{"formula": "MgBeZn₂O₄", "sg": "#156", "xc": "r²SCAN", "volume [Å³/atom]": 10.6}